Relaxed structures from a DFT study of MgCp2 adsorbed on fluorinated bixbyite Y2O3(111), with 3.1 bridging F per nm²

They can include metastable forms and reference structures, such as a clean host or a free molecule. Learned potentials proposed many of the starting structures, and made any amorphous part.

A slab (C10F12H10MgO66Y48), relaxed in r2SCAN+rVV10 with the first 43 atoms held:
147
Lattice="14.9658 0 0 -7.4829 12.9608 0 0 0 30" pbc="T T F"
F 4.047 0.017 5.001
F 12.923 3.493 5
F 5.474 9.456 5.006
F 0.049 6.609 5.212
F -1.782 9.61 5.212
F 1.732 9.696 5.212
O 3.622 6.319 5.573
O -3.82 6.661 5.574
O 0.197 12.935 5.573
O 10.936 0.109 5.799
O 9.258 3.16 5.781
O 2.113 3.43 5.799
O 5.593 3.358 5.781
O 7.597 6.435 5.781
O 9.4 9.412 5.8
Y -1.974 5.538 6.064
Y 3.67 8.479 6.064
Y -1.698 11.896 6.064
Y 3.773 2.04 6.223
Y 7.346 2.067 6.154
Y 11.31 2.242 6.223
Y 9.499 5.325 6.154
Y 5.602 5.561 6.154
Y 7.366 8.671 6.223
Y 0 8.637 6.348
Y 1.764 5.469 6.401
Y -3.626 8.694 6.401
Y 1.86 11.75 6.401
Y 0.272 2.369 6.498
Y -5.563 11.536 6.499
Y 5.291 12.004 6.497
O 1.866 0.789 6.745
O 13.347 1.215 6.743
O 7.237 10.947 6.746
O 5.519 0.789 7.097
O 11.52 4.381 7.097
O -0.263 4.499 7.071
O 5.409 7.783 7.095
O 3.713 10.479 7.072
O -3.451 10.934 7.072
O -1.658 7.551 7.281
O 1.77 7.746 7.28
O -0.112 10.617 7.281
O 7.578 2.322 8.293
O 5.708 5.234 8.292
O 9.164 5.405 8.292
O 11.046 1.95 8.455
O 3.653 2.41 8.46
O 7.75 8.593 8.459
O 2.038 5.139 8.61
O -4.045 8.628 8.617
O 1.999 12.147 8.617
O 0.257 2.14 8.726
O -5.738 11.664 8.73
O 5.487 12.101 8.727
Y 2.119 0.926 9.096
Y 13.101 1.365 9.098
Y 7.227 10.662 9.103
Y 5.64 1.339 9.182
Y 10.993 4.212 9.186
Y 5.821 7.416 9.185
Y 0.008 4.33 9.308
Y 7.486 4.325 9.341
Y -3.717 10.78 9.322
Y 3.712 10.796 9.329
Y 9.153 1.234 9.425
Y 3.978 4.421 9.437
Y 9.321 7.308 9.442
Y 1.88 7.267 9.499
Y -2.127 7.692 9.495
Y 0.242 10.939 9.514
O -0.252 6.492 9.876
O 1.958 9.491 9.89
O -1.723 9.912 9.898
O 4.047 0.005 10.021
O 12.947 3.486 9.995
O 5.467 9.471 10.009
O 3.947 6.666 10.149
O 7.204 0.073 10.18
O 11.284 6.208 10.155
O 5.799 3.224 10.361
O 9.276 3.404 10.366
O 7.379 6.336 10.367
O 13.203 0.887 11.329
O 1.673 1.07 11.343
O 7.611 10.987 11.33
O 9.581 0.863 11.5
O 0.285 4.174 11.546
O 3.456 4.233 11.522
O 9.434 7.866 11.524
O -3.957 10.654 11.586
O 3.691 11.109 11.587
O 1.664 7.36 11.768
O -1.917 7.818 11.766
O 0.234 10.712 11.827
Y -0.272 6.316 12.119
Y -1.744 3.186 12.202
Y 2.124 9.521 12.168
Y 5.591 9.854 12.216
Y -1.861 9.964 12.179
Y -3.889 12.902 12.192
Y 7.476 12.959 12.26
Y 3.667 6.372 12.382
Y -3.79 6.596 12.386
Y 0.202 12.953 12.375
Y 9.37 3.082 12.515
Y 5.469 3.314 12.502
Y 7.618 6.585 12.517
Y 9.177 9.711 12.55
Y 11.312 0.178 12.559
Y 1.974 3.103 12.553
O -2.103 5.226 12.806
O 4.015 8.51 12.809
O 7.368 2.184 12.875
O 9.367 5.282 12.872
O 5.717 5.472 12.871
O 3.827 1.953 13.032
O 11.364 2.343 13.032
O 7.276 8.69 13.057
O -1.916 12.163 13.082
F -0.038 2.036 13.393
F 5.744 11.906 13.399
F -5.697 11.989 13.398
F 2.086 5.139 13.631
F -4.054 8.601 13.627
F 2 12.452 13.733
H 1.254 7.501 14.347
H -1.438 7.519 14.536
C 0.63 8.365 14.544
C -0.774 8.369 14.639
C 1.106 9.63 14.953
Mg -1.924 11.982 14.984
H 2.143 9.921 15.074
C -1.176 9.626 15.156
H 2.896 0.509 15.251
C 0.004 10.4 15.36
H 5.117 1.955 15.624
H -2.162 9.779 15.591
C 3.744 0.221 15.853
H 0.105 11.345 15.889
C 4.912 0.99 16.062
C -3.616 11.983 16.604
H -4.357 11.199 16.674
C 5.761 0.269 16.939
H 6.719 0.603 17.313
C -2.371 12.016 17.279
H -1.982 11.25 17.933

A slab (C10F12H10MgO66Y48), relaxed in r2SCAN+rVV10 with the first 43 atoms held:
147
Lattice="14.9658 0 0 -7.4829 12.9608 0 0 0 30" pbc="T T F"
F 4.047 0.017 5.001
F 12.923 3.493 5
F 5.474 9.456 5.006
F 0.049 6.609 5.212
F -1.782 9.61 5.212
F 1.732 9.696 5.212
O 3.622 6.319 5.573
O -3.82 6.661 5.574
O 0.197 12.935 5.573
O 10.936 0.109 5.799
O 9.258 3.16 5.781
O 2.113 3.43 5.799
O 5.593 3.358 5.781
O 7.597 6.435 5.781
O 9.4 9.412 5.8
Y -1.974 5.538 6.064
Y 3.67 8.479 6.064
Y -1.698 11.896 6.064
Y 3.773 2.04 6.223
Y 7.346 2.067 6.154
Y 11.31 2.242 6.223
Y 9.499 5.325 6.154
Y 5.602 5.561 6.154
Y 7.366 8.671 6.223
Y 0 8.637 6.348
Y 1.764 5.469 6.401
Y -3.626 8.694 6.401
Y 1.86 11.75 6.401
Y 0.272 2.369 6.498
Y -5.563 11.536 6.499
Y 5.291 12.004 6.497
O 1.866 0.789 6.745
O 13.347 1.215 6.743
O 7.237 10.947 6.746
O 5.519 0.789 7.097
O 11.52 4.381 7.097
O -0.263 4.499 7.071
O 5.409 7.783 7.095
O 3.713 10.479 7.072
O -3.451 10.934 7.072
O -1.658 7.551 7.281
O 1.77 7.746 7.28
O -0.112 10.617 7.281
O 7.578 2.322 8.293
O 5.708 5.234 8.292
O 9.164 5.405 8.292
O 11.046 1.95 8.455
O 3.653 2.411 8.46
O 7.75 8.593 8.459
O 2.038 5.139 8.61
O -4.045 8.629 8.617
O 1.999 12.147 8.617
O 0.257 2.14 8.726
O -5.738 11.664 8.73
O 5.487 12.101 8.727
Y 2.119 0.926 9.096
Y 13.101 1.365 9.098
Y 7.227 10.662 9.103
Y 5.639 1.34 9.181
Y 10.993 4.212 9.186
Y 5.82 7.416 9.185
Y 0.008 4.331 9.309
Y 7.486 4.326 9.341
Y -3.717 10.78 9.322
Y 3.712 10.796 9.329
Y 9.153 1.235 9.425
Y 3.978 4.421 9.437
Y 9.321 7.309 9.442
Y 1.88 7.267 9.499
Y -2.127 7.692 9.495
Y 0.242 10.939 9.514
O -0.252 6.492 9.876
O 1.959 9.491 9.89
O -1.723 9.913 9.898
O 4.047 0.005 10.021
O 12.948 3.487 9.995
O 5.467 9.471 10.009
O 3.947 6.667 10.149
O 7.204 0.073 10.179
O 11.284 6.208 10.156
O 5.799 3.225 10.36
O 9.276 3.405 10.365
O 7.379 6.337 10.367
O 13.203 0.887 11.328
O 1.673 1.07 11.342
O 7.612 10.987 11.33
O 9.582 0.863 11.499
O 0.285 4.174 11.546
O 3.456 4.233 11.522
O 9.434 7.866 11.524
O -3.957 10.654 11.586
O 3.692 11.109 11.587
O 1.664 7.361 11.768
O -1.917 7.819 11.768
O 0.234 10.712 11.826
Y -0.272 6.316 12.12
Y -1.744 3.187 12.202
Y 2.124 9.522 12.168
Y 5.59 9.854 12.216
Y -1.861 9.965 12.179
Y -3.889 12.903 12.192
Y 7.476 12.959 12.26
Y 3.667 6.372 12.382
Y -3.79 6.597 12.386
Y 0.203 12.954 12.374
Y 9.37 3.082 12.514
Y 5.469 3.314 12.501
Y 7.618 6.585 12.516
Y 11.312 0.178 12.558
Y 1.974 3.103 12.553
Y 9.177 9.711 12.55
O -2.103 5.227 12.807
O 4.015 8.511 12.809
O 7.368 2.185 12.874
O 9.367 5.283 12.871
O 5.717 5.472 12.87
O 3.826 1.953 13.031
O 11.364 2.344 13.032
O 7.276 8.69 13.057
O -1.915 12.165 13.08
F -0.039 2.036 13.393
F 5.744 11.906 13.399
F -5.696 11.989 13.399
F 2.087 5.139 13.632
F -4.055 8.601 13.628
F 2 12.453 13.733
H 1.235 7.491 14.348
H -1.456 7.531 14.549
C 0.618 8.36 14.544
C -0.786 8.376 14.647
C 1.106 9.623 14.946
Mg -1.911 11.993 14.983
H 2.146 9.906 15.062
C -1.174 9.638 15.163
H 2.888 0.472 15.29
C 0.013 10.403 15.357
H 5.086 1.974 15.551
H -2.156 9.799 15.604
C 3.761 0.22 15.873
H 0.124 11.35 15.879
C 4.918 1.019 16.024
C -3.549 12.008 16.654
H -4.27 11.211 16.772
C 5.81 0.343 16.893
H 6.772 0.707 17.225
C -2.285 12.086 17.288
H -1.86 11.348 17.952

A slab (C10F12H10MgO66Y48), relaxed in r2SCAN+rVV10 with the first 43 atoms held:
147
Lattice="14.9658 0 0 -7.4829 12.9608 0 0 0 30" pbc="T T F"
F 4.047 0.017 5.001
F 12.923 3.493 5
F 5.474 9.456 5.006
F 0.049 6.609 5.212
F -1.782 9.61 5.212
F 1.732 9.696 5.212
O 3.622 6.319 5.573
O -3.82 6.661 5.574
O 0.197 12.935 5.573
O 10.936 0.109 5.799
O 9.258 3.16 5.781
O 2.113 3.43 5.799
O 5.593 3.358 5.781
O 7.597 6.435 5.781
O 9.4 9.412 5.8
Y -1.974 5.538 6.064
Y 3.67 8.479 6.064
Y -1.698 11.896 6.064
Y 3.773 2.04 6.223
Y 7.346 2.067 6.154
Y 11.31 2.242 6.223
Y 9.499 5.325 6.154
Y 5.602 5.561 6.154
Y 7.366 8.671 6.223
Y 0 8.637 6.348
Y 1.764 5.469 6.401
Y -3.626 8.694 6.401
Y 1.86 11.75 6.401
Y 0.272 2.369 6.498
Y -5.563 11.536 6.499
Y 5.291 12.004 6.497
O 1.866 0.789 6.745
O 13.347 1.215 6.743
O 7.237 10.947 6.746
O 5.519 0.789 7.097
O 11.52 4.381 7.097
O -0.263 4.499 7.071
O 5.409 7.783 7.095
O 3.713 10.479 7.072
O -3.451 10.934 7.072
O -1.658 7.551 7.281
O 1.77 7.746 7.28
O -0.112 10.617 7.281
O 7.578 2.321 8.293
O 5.708 5.233 8.292
O 9.164 5.404 8.292
O 11.046 1.95 8.455
O 3.653 2.41 8.46
O 7.75 8.593 8.459
O 2.038 5.138 8.61
O -4.045 8.628 8.617
O 1.999 12.147 8.617
O 0.258 2.14 8.727
O -5.738 11.664 8.73
O 5.487 12.101 8.727
Y 2.119 0.926 9.096
Y 13.101 1.365 9.098
Y 7.227 10.662 9.102
Y 5.64 1.339 9.182
Y 10.993 4.212 9.186
Y 5.821 7.416 9.185
Y 0.008 4.331 9.309
Y 7.486 4.325 9.341
Y -3.718 10.78 9.322
Y 3.712 10.796 9.329
Y 9.153 1.234 9.425
Y 3.978 4.42 9.437
Y 9.321 7.308 9.442
Y 1.88 7.266 9.499
Y -2.127 7.691 9.495
Y 0.243 10.938 9.514
O -0.252 6.492 9.876
O 1.959 9.49 9.889
O -1.724 9.912 9.897
O 4.047 0.005 10.022
O 12.948 3.487 9.995
O 5.467 9.471 10.009
O 3.947 6.665 10.149
O 7.204 0.072 10.18
O 11.284 6.207 10.155
O 5.799 3.224 10.361
O 9.276 3.404 10.366
O 7.379 6.336 10.367
O 13.202 0.887 11.328
O 1.673 1.07 11.343
O 7.611 10.986 11.33
O 9.582 0.862 11.499
O 0.286 4.174 11.548
O 3.456 4.23 11.522
O 9.434 7.865 11.524
O -3.957 10.654 11.586
O 3.692 11.108 11.587
O 1.665 7.359 11.767
O -1.918 7.819 11.767
O 0.234 10.71 11.826
Y -0.272 6.318 12.121
Y -1.744 3.187 12.202
Y 2.125 9.52 12.169
Y 5.591 9.854 12.215
Y -1.861 9.964 12.178
Y -3.889 12.902 12.193
Y 7.475 12.958 12.259
Y 3.668 6.37 12.382
Y -3.79 6.596 12.386
Y 0.203 12.952 12.374
Y 9.37 3.081 12.515
Y 5.469 3.313 12.501
Y 7.618 6.584 12.516
Y 9.176 9.71 12.55
Y 11.312 0.177 12.559
Y 1.974 3.102 12.554
O -2.103 5.227 12.807
O 4.017 8.508 12.807
O 7.368 2.183 12.874
O 9.367 5.282 12.872
O 5.718 5.47 12.87
O 3.826 1.951 13.036
O 11.364 2.343 13.032
O 7.276 8.69 13.057
O -1.915 12.163 13.083
F -0.04 2.034 13.393
F 5.744 11.905 13.399
F -5.698 11.988 13.398
F 2.091 5.136 13.634
F -4.054 8.601 13.628
F 1.999 12.452 13.734
H 1.255 7.469 14.359
C 0.636 8.338 14.546
H -1.437 7.506 14.55
C -0.768 8.353 14.643
C 1.12 9.607 14.938
Mg -1.914 11.979 14.984
C -1.16 9.62 15.144
H 2.159 9.891 15.059
H 2.828 0.33 15.349
C 0.024 10.388 15.337
H 4.958 1.935 15.543
H -2.144 9.782 15.582
H 0.133 11.341 15.849
C 3.727 0.124 15.91
C 4.847 0.979 16.03
C -3.51 11.926 16.694
H -4.189 11.097 16.833
C 5.792 0.349 16.879
H 6.743 0.76 17.186
C -2.236 12.067 17.295
H -1.761 11.353 17.951

A slab (C10F12H10MgO66Y48), relaxed in r2SCAN+rVV10 with the first 43 atoms held:
147
Lattice="14.9658 0 0 -7.4829 12.9608 0 0 0 30" pbc="T T F"
F 4.047 0.017 5.001
F 12.923 3.493 5
F 5.474 9.456 5.006
F 0.049 6.609 5.212
F -1.782 9.61 5.212
F 1.732 9.696 5.212
O 3.622 6.319 5.573
O -3.82 6.661 5.574
O 0.197 12.935 5.573
O 10.936 0.109 5.799
O 9.258 3.16 5.781
O 2.113 3.43 5.799
O 5.593 3.358 5.781
O 7.597 6.435 5.781
O 9.4 9.412 5.8
Y -1.974 5.538 6.064
Y 3.67 8.479 6.064
Y -1.698 11.896 6.064
Y 3.773 2.04 6.223
Y 7.346 2.067 6.154
Y 11.31 2.242 6.223
Y 9.499 5.325 6.154
Y 5.602 5.561 6.154
Y 7.366 8.671 6.223
Y 0 8.637 6.348
Y 1.764 5.469 6.401
Y -3.626 8.694 6.401
Y 1.86 11.75 6.401
Y 0.272 2.369 6.498
Y -5.563 11.536 6.499
Y 5.291 12.004 6.497
O 1.866 0.789 6.745
O 13.347 1.215 6.743
O 7.237 10.947 6.746
O 5.519 0.789 7.097
O 11.52 4.381 7.097
O -0.263 4.499 7.071
O 5.409 7.783 7.095
O 3.713 10.479 7.072
O -3.451 10.934 7.072
O -1.658 7.551 7.281
O 1.77 7.746 7.28
O -0.112 10.617 7.281
O 7.589 2.319 8.297
O 5.706 5.231 8.296
O 9.168 5.403 8.299
O 11.043 1.948 8.462
O 3.649 2.422 8.454
O 7.753 8.586 8.46
O 2.037 5.144 8.612
O -4.04 8.622 8.618
O 2.01 12.151 8.621
O 0.25 2.142 8.717
O -5.748 11.666 8.722
O 5.491 12.101 8.726
Y 2.118 0.929 9.093
Y 13.1 1.364 9.087
Y 7.231 10.658 9.098
Y 5.629 1.342 9.178
Y 10.994 4.214 9.188
Y 5.822 7.412 9.186
Y 0.008 4.325 9.298
Y 7.484 4.319 9.345
Y -3.731 10.789 9.312
Y 3.721 10.794 9.323
Y 3.975 4.421 9.445
Y 9.153 1.229 9.459
Y 1.875 7.272 9.504
Y 9.327 7.307 9.452
Y -2.12 7.704 9.512
Y 0.254 10.945 9.505
O -0.249 6.489 9.877
O 1.975 9.489 9.886
O -1.727 9.928 9.89
O 4.028 0.011 9.992
O 12.947 3.481 9.99
O 5.47 9.468 10
O 7.209 0.084 10.146
O 11.302 6.214 10.169
O 3.935 6.671 10.157
O 5.794 3.223 10.37
O 9.28 3.393 10.375
O 7.378 6.331 10.372
O 13.187 0.873 11.328
O 1.649 1.095 11.324
O 7.612 10.98 11.324
O 0.279 4.154 11.53
O 3.448 4.235 11.53
O 9.436 7.849 11.538
O -4.008 10.639 11.545
O 9.564 0.83 11.568
O 3.713 11.119 11.585
O 1.637 7.392 11.813
O -1.874 7.838 11.823
O 0.26 10.725 11.791
Y -0.26 6.273 12.107
Y -1.875 10.059 12.136
Y -1.744 3.184 12.194
Y 2.138 9.548 12.161
Y 5.609 9.847 12.206
Y -3.876 12.894 12.195
Y -7.47 12.951 12.25
Y 0.065 12.959 12.345
Y 3.66 6.375 12.386
Y -3.772 6.609 12.406
Y 11.364 0.19 12.525
Y 9.366 3.079 12.521
Y 5.452 3.313 12.519
Y 7.622 6.576 12.522
Y 1.968 3.09 12.555
Y 9.183 9.706 12.554
O -2.1 5.214 12.802
O 4.03 8.511 12.791
O -1.933 12.198 12.79
O 7.364 2.208 12.888
O 9.378 5.28 12.887
O 5.705 5.475 12.882
O 11.369 2.342 13.031
O 3.804 1.959 13.06
O 7.278 8.681 13.061
F -0.06 2.025 13.393
F 5.772 11.891 13.393
F -5.701 11.989 13.401
F 2.032 5.154 13.608
F -4.039 8.62 13.625
F 1.913 12.125 13.742
H -0.702 8.428 13.838
H 1.877 7.979 14.478
C -0.107 9.004 14.543
C 1.25 8.775 14.858
H 12.225 0.679 15.053
C -0.606 10.008 15.387
H -1.615 10.399 15.403
Mg 2.114 11.853 15.593
H 9.992 2.006 15.679
C 11.492 0.367 15.784
C 1.588 9.616 15.94
C 10.339 1.101 16.154
C 0.428 10.39 16.265
H 2.483 9.518 16.546
H 4.961 11.526 16.694
C 4.159 12.25 16.696
H 0.302 11.008 17.147
C 9.773 0.478 17.291
C 3.102 12.325 17.632
H 8.895 0.811 17.825
H 2.939 11.652 18.461

A slab (C10F12H10MgO66Y48), relaxed in r2SCAN+rVV10 with the first 43 atoms held:
147
Lattice="14.9658 0 0 -7.4829 12.9608 0 0 0 30" pbc="T T F"
F 4.047 0.017 5.001
F 12.923 3.493 5
F 5.474 9.456 5.006
F 0.049 6.609 5.212
F -1.782 9.61 5.212
F 1.732 9.696 5.212
O 3.622 6.319 5.573
O -3.82 6.661 5.574
O 0.197 12.935 5.573
O 10.936 0.109 5.799
O 9.258 3.16 5.781
O 2.113 3.43 5.799
O 5.593 3.358 5.781
O 7.597 6.435 5.781
O 9.4 9.412 5.8
Y -1.974 5.538 6.064
Y 3.67 8.479 6.064
Y -1.698 11.896 6.064
Y 3.773 2.04 6.223
Y 7.346 2.067 6.154
Y 11.31 2.242 6.223
Y 9.499 5.325 6.154
Y 5.602 5.561 6.154
Y 7.366 8.671 6.223
Y 0 8.637 6.348
Y 1.764 5.469 6.401
Y -3.626 8.694 6.401
Y 1.86 11.75 6.401
Y 0.272 2.369 6.498
Y -5.563 11.536 6.499
Y 5.291 12.004 6.497
O 1.866 0.789 6.745
O 13.347 1.215 6.743
O 7.237 10.947 6.746
O 5.519 0.789 7.097
O 11.52 4.381 7.097
O -0.263 4.499 7.071
O 5.409 7.783 7.095
O 3.713 10.479 7.072
O -3.451 10.934 7.072
O -1.658 7.551 7.281
O 1.77 7.746 7.28
O -0.112 10.617 7.281
O 7.577 2.318 8.303
O 5.666 5.227 8.306
O 9.168 5.386 8.297
O 11.03 1.951 8.469
O 3.651 2.433 8.474
O 7.756 8.584 8.451
O 2.037 5.152 8.627
O -4.032 8.603 8.607
O 2.007 12.161 8.608
O 0.243 2.139 8.713
O -5.75 11.659 8.716
O 5.506 12.109 8.713
Y 2.104 0.936 9.067
Y 13.094 1.369 9.087
Y 7.235 10.657 9.094
Y 5.635 1.339 9.204
Y 10.978 4.205 9.197
Y 5.814 7.41 9.188
Y 0.011 4.319 9.317
Y 7.472 4.327 9.339
Y -3.726 10.748 9.283
Y 3.737 10.804 9.282
Y 9.331 7.301 9.436
Y 9.134 1.227 9.459
Y 3.955 4.428 9.494
Y 1.857 7.302 9.511
Y -2.105 7.694 9.543
Y 0.228 10.936 9.484
O -0.239 6.477 9.914
O 1.984 9.533 9.865
O -1.735 9.911 9.883
O -3.477 12.936 9.903
O 12.938 3.486 9.989
O 5.481 9.459 9.991
O 7.23 0.056 10.149
O 11.305 6.205 10.176
O 3.907 6.687 10.179
O 7.394 6.341 10.337
O 5.801 3.248 10.4
O 9.241 3.39 10.416
O 13.181 0.897 11.325
O 1.66 1.115 11.342
O 7.605 11.007 11.32
O 0.297 4.077 11.535
O 9.437 7.857 11.514
O -4.002 10.613 11.547
O 3.79 11.17 11.474
O 9.514 0.881 11.59
O 3.434 4.261 11.639
O 1.62 7.526 11.801
O 0.213 10.66 11.8
O -1.876 7.86 11.885
Y -3.98 12.836 12.034
Y 2.193 9.676 12.11
Y -1.755 3.178 12.193
Y -0.198 6.244 12.16
Y 5.625 9.88 12.189
Y -1.906 10.068 12.202
Y 14.953 0.013 12.257
Y 3.609 6.479 12.398
Y -3.768 6.584 12.413
Y 0.197 12.818 12.38
Y 11.336 0.171 12.521
Y 5.418 3.479 12.545
Y 7.647 6.618 12.488
Y 9.298 3.032 12.568
Y 9.176 9.696 12.573
Y 1.986 3.093 12.685
O -1.953 12.402 12.699
O -2.079 5.211 12.8
O 5.704 5.64 12.761
O 4.006 8.598 12.815
O 9.345 5.234 12.876
O 3.989 1.814 12.974
O 11.309 2.348 13.028
O 7.277 8.709 13.046
O 7.137 2.002 13.147
F -0.072 2.019 13.418
F 1.644 5.387 13.441
F 5.738 11.927 13.394
F -5.728 11.982 13.376
F 2.145 11.924 13.496
F -4.189 8.493 13.682
Mg 5.446 0.929 14.109
H -1.272 9.094 14.675
H 3.7 5.327 14.841
C -1.397 10.151 14.906
H 0.704 10.908 14.966
C 3.833 4.281 15.079
C -0.353 11.083 15.098
C -2.607 10.751 15.319
C 2.791 3.371 15.405
H 1.732 3.611 15.432
C 5.059 3.682 15.402
H 6.026 4.171 15.382
H -3.571 10.263 15.351
C -0.914 12.26 15.637
C -2.318 12.044 15.779
C 3.383 2.216 15.94
C 4.785 2.393 15.933
H 7.143 0.119 16.059
H 2.849 1.352 16.31
H -3.019 12.687 16.293
H 5.504 1.777 16.463

A slab (C10F12H10MgO66Y48), relaxed in r2SCAN+rVV10 with the first 43 atoms held:
147
Lattice="14.9658 0 0 -7.4829 12.9608 0 0 0 30" pbc="T T F"
F 4.047 0.017 5.001
F 12.923 3.493 5
F 5.474 9.456 5.006
F 0.049 6.609 5.212
F -1.782 9.61 5.212
F 1.732 9.696 5.212
O 3.622 6.319 5.573
O -3.82 6.661 5.574
O 0.197 12.935 5.573
O 10.936 0.109 5.799
O 9.258 3.16 5.781
O 2.113 3.43 5.799
O 5.593 3.358 5.781
O 7.597 6.435 5.781
O 9.4 9.412 5.8
Y -1.974 5.538 6.064
Y 3.67 8.479 6.064
Y -1.698 11.896 6.064
Y 3.773 2.04 6.223
Y 7.346 2.067 6.154
Y 11.31 2.242 6.223
Y 9.499 5.325 6.154
Y 5.602 5.561 6.154
Y 7.366 8.671 6.223
Y 0 8.637 6.348
Y 1.764 5.469 6.401
Y -3.626 8.694 6.401
Y 1.86 11.75 6.401
Y 0.272 2.369 6.498
Y -5.563 11.536 6.499
Y 5.291 12.004 6.497
O 1.866 0.789 6.745
O 13.347 1.215 6.743
O 7.237 10.947 6.746
O 5.519 0.789 7.097
O 11.52 4.381 7.097
O -0.263 4.499 7.071
O 5.409 7.783 7.095
O 3.713 10.479 7.072
O -3.451 10.934 7.072
O -1.658 7.551 7.281
O 1.77 7.746 7.28
O -0.112 10.617 7.281
O 7.576 2.317 8.304
O 5.665 5.226 8.306
O 9.167 5.385 8.297
O 11.029 1.95 8.469
O 3.65 2.433 8.474
O 7.755 8.583 8.451
O 2.037 5.153 8.628
O -4.033 8.602 8.607
O 2.007 12.162 8.608
O 0.243 2.139 8.712
O -5.75 11.658 8.716
O 5.506 12.109 8.713
Y 2.103 0.935 9.066
Y 13.094 1.369 9.086
Y 7.235 10.656 9.094
Y 5.633 1.338 9.204
Y 10.977 4.204 9.197
Y 5.813 7.41 9.188
Y 0.011 4.319 9.317
Y 7.471 4.326 9.339
Y -3.726 10.747 9.284
Y 3.737 10.804 9.281
Y 9.329 7.3 9.436
Y 9.133 1.227 9.46
Y 3.954 4.428 9.494
Y 1.856 7.302 9.512
Y -2.106 7.693 9.544
Y 0.227 10.936 9.484
O -0.24 6.477 9.915
O 1.983 9.534 9.864
O -1.735 9.91 9.884
O -3.478 12.934 9.903
O 12.937 3.486 9.989
O 5.48 9.458 9.99
O 7.228 0.057 10.15
O 11.303 6.205 10.176
O 3.906 6.686 10.18
O 7.391 6.339 10.339
O 5.8 3.247 10.402
O 9.24 3.389 10.416
O 13.18 0.896 11.324
O 1.658 1.112 11.341
O 7.604 11.005 11.32
O 0.295 4.077 11.535
O 9.434 7.854 11.512
O -4.003 10.609 11.548
O 3.791 11.169 11.472
O 9.512 0.881 11.592
O 3.433 4.26 11.638
O 1.618 7.528 11.8
O 0.213 10.662 11.8
O -1.879 7.86 11.887
Y -3.983 12.832 12.033
Y 2.193 9.677 12.11
Y -1.756 3.178 12.192
Y -0.2 6.244 12.161
Y 5.624 9.879 12.188
Y -1.904 10.067 12.202
Y 14.951 0.011 12.258
Y 3.605 6.478 12.399
Y -3.771 6.581 12.413
Y 0.194 12.817 12.382
Y 11.336 0.171 12.52
Y 5.414 3.476 12.546
Y 7.643 6.615 12.49
Y 9.297 3.031 12.569
Y 9.173 9.693 12.573
Y 1.984 3.088 12.681
O -1.954 12.4 12.7
O -2.081 5.21 12.8
O 5.7 5.636 12.772
O 4.005 8.598 12.815
O 9.342 5.232 12.876
O 3.987 1.811 12.968
O 11.308 2.348 13.027
O 7.274 8.707 13.045
O 7.132 2.002 13.152
F -0.075 2.017 13.416
F 1.645 5.393 13.437
F 5.736 11.926 13.394
F -5.729 11.979 13.376
F 2.149 11.918 13.491
F -4.206 8.477 13.688
Mg 5.438 0.926 14.111
H -1.124 9.12 14.661
H 3.704 5.298 14.842
C -1.318 10.164 14.901
H 0.733 11.037 15.019
C 3.81 4.249 15.081
C -0.336 11.153 15.125
H -3.506 10.146 15.293
C -2.572 10.689 15.289
C 2.744 3.359 15.385
H 1.69 3.621 15.397
C 5.017 3.626 15.428
H 5.994 4.095 15.431
C -0.977 12.289 15.662
C -2.369 11.993 15.765
C 3.303 2.191 15.927
C 4.706 2.34 15.951
H 7.024 0.171 16.11
H 2.746 1.336 16.286
H -3.122 12.599 16.25
H 5.398 1.709 16.498
